ScKTeS (space group R3m) by r2SCAN+rVV10 -> total magnetic moment per atom 0.0 μB per atom
K$_{8}$SrCdW$_{4}$ReO$_{24}$As (space group P1) by HSE06 hybrid DFT -> total magnetic moment per atom 0.0 μB per atom